First-principles data

compound & space group & theory & remark & ω$_{max}$(Γ) [cm⁻¹] \\
\hline
rhombohedral KLaAsCl & R3m, #160 & PET-OMAD-S (machine-learned potential) & without LO-TO splitting & 174 \\